DFT results

PBE0 predicts that a Zn-site vacancy next to a Zn-site vacancy in monoclinic indium gallium zinc oxide (InGaZnO$_{4}$) (P2/m, no. 10) (ordered alloy) (remark: v_Zn–v_Zn can rearrange into a lower defect) has a transition level above valence band (-1/-3) of 2.41 eV.

r2SCAN with HSE06 band edges predicts that substitutional O on the N site in monoclinic Sr$_{5}$Ge$_{2}$N$_{6}$ (C2/c, no. 15) (8f (0.06, 0.46, 0.37)) has a transition level above valence band (+1/0) of 2.50 eV and a transition level below conduction band (+1/0) of 0.01 eV.

r2SCAN+rVV10 with HSE06 band edges gives a S-site vacancy in monoclinic SnHgAg$_{2}$SeS$_{3}$ (Cm, no. 8) (site 4b, x/a = 0.36, y/b = 0.26, z/c = 0.24) (remark: further charges may be stable) a transition level above valence band (+2/0) of 0.23 eV and a transition level below conduction band (+2/0) of 0.57 eV.

DD-RSH-CAM predicts that As on S's site in NbS3-I (P-1) (site 2i at 0.04 0.13 0.84) has a transition level above valence band (+1/0) of 0.51 eV, a transition level below conduction band (+1/0) of 0.60 eV, a transition level above valence band (0/-1) of 0.98 eV and a transition level below conduction band (0/-1) of 0.13 eV.

HSE06 hybrid DFT gives substitutional K on the Ba site in monoclinic NbLaBa$_{2}$O$_{6}$ (C2/m, no. 12) a transition level above valence band (+1/-1) of 1.03 eV and a transition level below conduction band (+1/-1) of 3.55 eV.

HSE06 hybrid DFT gives substitutional Mn on the Bi site in monoclinic Bi$_{3}$AcS$_{6}$ (P2$_{1}$/m, no. 11) (at (0.34, 0.25, 0.9) on a 2e lattice site) a transition level above valence band (+3/0) of 0.17 eV, a transition level below conduction band (+3/0) of 1.87 eV, a transition level above valence band (0/-1) of 0.49 eV and a transition level below conduction band (0/-1) of 1.55 eV.

HSE06 hybrid DFT gives substitutional S on the N site in alpha-trisilicon tetranitride (on the 6c site with fractional coordinates (0.0, 0.69, 0.04)) a transition level above valence band (+1/-1) of 4.42 eV, a transition level below conduction band (+1/-1) of 1.71 eV, a transition level above valence band (-1/-2) of 4.87 eV, a transition level above valence band (-2/-3) of 5.10 eV and a transition level below conduction band (-2/-3) of 1.03 eV.

PBE0 predicts that interstitial H next to interstitial H in cubic Sc2O3 (Ia-3) has a transition level above valence band (+2/0) of 3.83 eV and a transition level above valence band (0/-2) of 4.47 eV.

HSE06 hybrid DFT predicts that N on O's site in Hf3ZrO8 (I-42m) (site 8i at 0.25 0.25 0.1) (remark: further charges may be stable) has a transition level above valence band (+3/+1) of 2.05 eV, a transition level below conduction band (+3/+1) of 4.12 eV, a transition level above valence band (+1/-1) of 2.49 eV and a transition level below conduction band (+1/-1) of 3.69 eV.

r2SCAN with HSE06 band edges gives a Si-site vacancy in orthorhombic iron disilicide (16g site at (0.13, 0.23, 0.45)) (remark: further charges may be stable) a transition level above valence band (-1/-2) of 0.69 eV, a transition level below conduction band (-1/-2) of 0.91 eV, a transition level above valence band (-2/-3) of 0.91 eV, a transition level below conduction band (-2/-3) of 0.68 eV, a transition level above valence band (-3/-4) of 0.92 eV and a transition level below conduction band (-3/-4) of 0.67 eV.

r2SCAN with HSE06 band edges gives a Cu-site vacancy in rhombohedral Cu$_{3}$AgO$_{2}$ (R$\bar{3}$m, no. 166) a transition level above valence band (0/-1) of 0.12 eV and a transition level below conduction band (0/-1) of 1.83 eV.

HSE06 hybrid DFT predicts that substitutional C on the O site in tetragonal KNa$_{2}$O$_{2}$H (I4mm, no. 107) (position 2a, x/a = 0, y/b = 0, z/c = 0.36) has a transition level above valence band (+2/+1) of 1.35 eV, a transition level below conduction band (+2/+1) of 2.50 eV, a transition level above valence band (+1/-1) of 3.09 eV, a transition level below conduction band (+1/-1) of 0.75 eV, a transition level above valence band (-1/-2) of 3.84 eV and a transition level below conduction band (-1/-2) of 0.01 eV.

r2SCAN with HSE06 band edges predicts that interstitial H in CuBSeS (Cc) has a transition level above valence band (+1/-1) of 0.70 eV and a transition level below conduction band (+1/-1) of 1.68 eV.

HSE06 hybrid DFT predicts that substitutional N on the O site in rhombohedral ScEr$_{3}$K$_{4}$O$_{8}$ (R$\bar{3}$m, no. 166) (18h position, fractional coordinates 0.16, 0.84, 0.56) (remark: further charges may be stable; 4f levels left out) has a transition level above valence band (+3/+1) of 1.25 eV, a transition level below conduction band (+3/+1) of 4.25 eV, a transition level above valence band (+1/0) of 1.41 eV, a transition level below conduction band (+1/0) of 4.09 eV, a transition level above valence band (0/-1) of 2.39 eV and a transition level below conduction band (0/-1) of 3.10 eV.

HSE06 hybrid DFT gives a Si-site vacancy in monoclinic In$_{2}$Li$_{2}$SiSe$_{6}$ (Cc, no. 9) (remark: further charges may be stable) a transition level above valence band (+2/0) of 0.99 eV, a transition level below conduction band (+2/0) of 1.46 eV, a transition level above valence band (0/-2) of 1.95 eV and a transition level below conduction band (0/-2) of 0.50 eV.

HSE06 hybrid DFT gives substitutional Cl on the S site in monoclinic Y$_{2}$OS$_{2}$ (P2$_{1}$/c, no. 14) (at (0.18, 0.63, 0.58) on a 4e lattice site) a transition level above valence band (+1/0) of 3.48 eV and a transition level below conduction band (+1/0) of 0.10 eV.

r2SCAN with HSE06 band edges predicts that a Ga-on-In antisite in rhombohedral ordered In$_{1.5}$Ga$_{0.5}$O$_{3}$ (R$\bar{3}$, no. 148) has a transition level above valence band (+1/0) of 0.72 eV and a transition level below conduction band (+1/0) of 2.28 eV.

r2SCAN with HSE06 band edges gives an As-on-Se antisite in rhombohedral Ga$_{4}$CdAs$_{4}$Se (R3m, no. 160) a transition level above valence band (0/-1) of 0.04 eV and a transition level below conduction band (0/-1) of 1.07 eV.

HSE06 hybrid DFT gives Fe on Sb's site in CdSbS2Cl (Pnma) a transition level above valence band (0/-1) of 0.83 eV and a transition level below conduction band (0/-1) of 1.58 eV.

r2SCAN with HSE06 band edges gives Br on Te's site in Nb3Sb2Te5 (I-43m) (site 12d at 0.25 0.5 0) a transition level above valence band (+1/0) of 1.18 eV and a transition level below conduction band (+1/0) of 0.07 eV.

r2SCAN+rVV10 with HSE06 band edges predicts that Sr on Ag's site in AgMg2AlSe4 (I-42m) has a transition level above valence band (+1/0) of 2.86 eV and a transition level below conduction band (+1/0) of 0.05 eV.

r2SCAN with HSE06 band edges predicts that substitutional Sb on the Ge site in rutile germanium oxide (P4$_{2}$/mnm, no. 136) (remark: further charges may be stable) has a transition level above valence band (+1/0) of 3.71 eV and a transition level below conduction band (+1/0) of 0.02 eV.

HSE06 hybrid DFT predicts that substitutional F on the S site in CuAu-ordered copper aluminium disulphide has a transition level above valence band (+1/-1) of 1.72 eV and a transition level below conduction band (+1/-1) of 1.04 eV.

HSE06 hybrid DFT predicts that substitutional B on the C site in T2-Al$_{2}$MgC$_{2}$ (P$\bar{3}$m1, no. 164) has a transition level above valence band (+1/0) of 0.18 eV, a transition level below conduction band (+1/0) of 2.32 eV, a transition level above valence band (0/-1) of 0.46 eV and a transition level below conduction band (0/-1) of 2.04 eV.

r2SCAN+rVV10 with HSE06 band edges gives substitutional Mn on the Sc site in monoclinic ScAgBaSe$_{3}$ (P2$_{1}$/m, no. 11) a transition level above valence band (0/-1) of 0.29 eV and a transition level below conduction band (0/-1) of 1.13 eV.

DD-RSH-CAM predicts that substitutional Pb on the Bi site in monoclinic Bi$_{6}$HfO$_{16}$P$_{2}$ (C2, no. 5) (on the 4c site with fractional coordinates (0.01, 0, 0.35)) has a transition level above valence band (+1/-1) of 1.32 eV and a transition level below conduction band (+1/-1) of 3.65 eV.

HSE06 hybrid DFT predicts that a P-site vacancy in monoclinic TlLiHPO$_{3}$ (C2, no. 5) has a transition level above valence band (-2/-3) of 3.18 eV and a transition level below conduction band (-2/-3) of 1.96 eV.

r2SCAN meta-GGA predicts that substitutional Hf on the Al site next to substitutional N on the O site in θ-aluminium oxide (remark: the host may rearrange around Hf_Al–N_O(+3)) has a transition level above valence band (+3/+2) of -0.86 eV.

HSE06 hybrid DFT predicts that a Cd-site vacancy in hexagonal cadmium(II) sulfide (CdS) (P6$_{3}$mc, no. 186) (2b site (1/3, 2/3, 0.25)) (remark: further charges may be stable) has a transition level above valence band (+4/+2) of 0.03 eV, a transition level below conduction band (+4/+2) of 2.15 eV, a transition level above valence band (+2/0) of 0.77 eV, a transition level below conduction band (+2/0) of 1.41 eV, a transition level above valence band (0/-2) of 1.11 eV and a transition level below conduction band (0/-2) of 1.07 eV.

HSE06 hybrid DFT gives interstitial Ho in HoTaO4 (C2/c) (remark: 4f levels left out) a transition level above valence band (-2/-3) of 5.44 eV and a transition level below conduction band (-2/-3) of 0.28 eV.

DD-RSH-CAM predicts that substitutional Mo on the vanadium site in monoclinic ScVO$_{8}$Se$_{2}$ (P2$_{1}$/c, no. 14) has a transition level above valence band (+1/0) of 3.09 eV and a transition level below conduction band (+1/0) of 2.66 eV.

r2SCAN with HSE06 band edges gives a Be-site vacancy in kesterite SnBeCu$_{2}$Se$_{4}$ (remark: further charges may be stable) a transition level above valence band (0/-1) of 0.08 eV, a transition level below conduction band (0/-1) of 1.12 eV, a transition level above valence band (-1/-2) of 0.41 eV and a transition level below conduction band (-1/-2) of 0.79 eV.